Computed values

formula	case	method	remark	result
reaction Ru(acac)3* + H* → Ru(acac)2* + Hacac* on Al-terminated RuAl(100)	Hacac: acetylacetone (enol), acac: acetylacetonate	harmonic transition-state theory on RPBE//rev-vdW-DF2	the path may rise further; only an estimate, as no saddle converged	log10 k_fwd (s⁻¹ per site, unit coverages) at 200 °C 9.8; log10 k_fwd (s⁻¹ per site, unit coverages) at 300 °C 10.2; log10 k_fwd (s⁻¹ per site, unit coverages) at 400 °C 10.5; log₁₀(k_−1/s⁻¹), reverse step, per site with θ = 1 for each reacting adsorbate, T = 300 °C -21.3
elementary step Mo(CO)6* + O* ⟶ Mo(CO)5* + CO2* on O-precovered Mo(110) at 9.1 O per nm²	periodic surface cell of 1.75 square nanometres	harmonic transition-state theory on optB88-vdW//rev-vdW-DF2	the same calculation in rev-vdW-DF2 missed its lab check on clean surfaces' barriers; the barrier may be too high, as the path starts above the reactants' lowest state; the saddle has no imaginary mode on a rigid slab; may be too fast, as any rise to the separated fragments isn't counted	log10 k_fwd (s⁻¹ per site, unit coverages) at 200 °C -13.2; log10 k_fwd (s⁻¹ per site, unit coverages) at 300 °C -8.8; log10 k_fwd (s⁻¹ per site, unit coverages) at 400 °C -5.7
the reaction Al(Me-amd)(CH3)* → Al(CH3)* + Me-amd* on Rh(111)	Me-amd: N,N'-dimethylacetamidinate	harmonic transition-state theory on r2SCAN+rVV10//rev-vdW-DF2	the same calculation in rev-vdW-DF2 missed its lab check on barriers; the slab's lower magnetic state isn't used	log10 of the forward rate coefficient in s⁻¹ at 200 °C 8.2; log10 of the forward rate coefficient in s⁻¹ at 300 °C 9.2; log10 of the forward rate coefficient in s⁻¹ at 400 °C 9.9; log₁₀(k_−1/s⁻¹), reverse step, per site with θ = 1 for each reacting adsorbate, T = 300 °C 10.5
CCH2CHC* + O* → CCHCHC* + OH* step on the (0001) surface of Ru	-	harmonic transition-state theory on r2SCAN+rVV10//rev-vdW-DF2	the same calculation in rev-vdW-DF2 missed its lab check on barriers	log10 k_fwd (s⁻¹ per site, unit coverages) at 200 °C -3.8; log10 k_fwd (s⁻¹ per site, unit coverages) at 300 °C -0.8; log10 k_fwd (s⁻¹ per site, unit coverages) at 400 °C 1.3; log₁₀(k_−1/s⁻¹), reverse step, per site with θ = 1 for each reacting adsorbate, T = 300 °C 1.4
the reaction SiCl3N(C(CH3)(NCH(CH3)2))(CH(CH3)2)* → SiCl2N(C(CH3)(NCH(CH3)2))(CH(CH3)2)* + Cl* on Co/Si-terminated CoSi(100)	-	harmonic transition-state theory on RPBE//rev-vdW-DF2	a lower, chelated state may have been missed; the reactant is unbound in this method, so this means little	log10 of the forward rate coefficient in s⁻¹ at 200 °C 4.7; log10 of the forward rate coefficient in s⁻¹ at 300 °C 6.2; log10 of the forward rate coefficient in s⁻¹ at 400 °C 7.2
reaction Ir(chd)* → Ir(cyclo[CH2CHCHCHCHCH])* + H* on Ir(211)	chd: 1,3-cyclohexadiene	harmonic transition-state theory on rev-vdW-DF2	this method missed its lab check on barriers; the barrier may be far too high, as the path may not begin at the reactant's lowest pose	log10 of the forward rate coefficient in s⁻¹ at 200 °C 6.3; log10 of the forward rate coefficient in s⁻¹ at 300 °C 7.5; log10 of the forward rate coefficient in s⁻¹ at 400 °C 8.4; log₁₀(k_−1/s⁻¹), reverse step, per site with θ = 1 for each reacting adsorbate, T = 300 °C 1.5
reaction Sc(acac)3* + H* → Sc(acac)2* + Hacac* on Al/Sc-terminated Al3Sc(111)	Hacac: acetylacetone (enol), acac: acetylacetonate	harmonic transition-state theory on r2SCAN+rVV10//rev-vdW-DF2	the same calculation in rev-vdW-DF2 missed its lab check on barriers; DFT didn't follow the whole path	log10 k_fwd (s⁻¹ per site, unit coverages) at 200 °C -8.5; log10 k_fwd (s⁻¹ per site, unit coverages) at 300 °C -4.7; log10 k_fwd (s⁻¹ per site, unit coverages) at 400 °C -2.0; log₁₀(k_−1/s⁻¹), reverse step, per site with θ = 1 for each reacting adsorbate, T = 300 °C 7.8
dissociation of adsorbed SiBr into adsorbed Br and adsorbed Si on the Si-terminated Mo3Si(110) surface	-	harmonic transition-state theory on optB88-vdW//rev-vdW-DF2	the same calculation in rev-vdW-DF2 missed its lab check on barriers; the saddle is mainly another motion than the bond's breaking	log10 of the forward rate coefficient in s⁻¹ at 200 °C 10.3; log10 of the forward rate coefficient in s⁻¹ at 300 °C 10.7; log10 of the forward rate coefficient in s⁻¹ at 400 °C 11.0; log₁₀(k_−1/s⁻¹), reverse step, per site with θ = 1 for each reacting adsorbate, T = 300 °C 8.6
C2H4_ads → CH2CH_ads + H_ads on silicon-terminated Mo5Si3(110)	-	harmonic transition-state theory on rev-vdW-DF2	this method missed its lab check on barriers	log10 of the forward rate coefficient in s⁻¹ at 200 °C 5.4; log10 of the forward rate coefficient in s⁻¹ at 300 °C 6.7; log10 of the forward rate coefficient in s⁻¹ at 400 °C 7.5; log₁₀(k_−1/s⁻¹), reverse step, per site with θ = 1 for each reacting adsorbate, T = 300 °C 7.5; log10 γ at 300 °C, γ = reaction probability per gas-surface collision 0.0
the reaction Ti(N(CH3)2)4* → Ti(N(CH3)2)3* + N(CH3)2* on Si-terminated C54-TiSi2(111) precovered with 8.8 Si per nm²	1.82 nm² cell	harmonic transition-state theory on RPBE//rev-vdW-DF2	the barrier may be far too high, as the path may not begin at the reactant's lowest pose; the search may have missed a lower arrangement of the layer; DFT didn't follow the whole path; the reactant is unbound in this method, so this means little	log10 of the forward rate coefficient in s⁻¹ at 200 °C 6.4; log10 of the forward rate coefficient in s⁻¹ at 300 °C 7.7; log10 of the forward rate coefficient in s⁻¹ at 400 °C 8.6
reaction Mo((CH3)3CN)2(N(CH3)2)(NH2)* → Mo((CH3)3CN)2(NH2)* + N(CH3)2* on Mo/N-terminated β-Mo2N(001)	-	harmonic transition-state theory on rev-vdW-DF2	this method missed its lab check on barriers; the program warned about an electronic state	log10 of the forward rate coefficient in s⁻¹ at 200 °C 1.0; log10 of the forward rate coefficient in s⁻¹ at 300 °C 3.2; log10 of the forward rate coefficient in s⁻¹ at 400 °C 4.8; log₁₀(k_−1/s⁻¹), reverse step, per site with θ = 1 for each reacting adsorbate, T = 300 °C 7.8